Simulation summary

Li6MgAl2 (space group R-3m) was studied in r2SCAN, where its ΔE_f equals -0.11 eV per atom.

CsBeCl3 (space group R3m) was studied in r²SCAN+rVV10, where its ΔE_f equals -2.00 eV per atom.

Sc3Ni2 (space group No. 139) was studied in phonons alone in r²SCAN, at 300 K, where its electronic mean free path ℓ at T = 300 K calculated with r²SCAN equals 4.5 nm.

Lu3SeS2 (space group No. 164) was studied in isotropic Eliashberg theory in PBEsol, where its isotropic Migdal–Eliashberg critical temperature equals 3.4 K.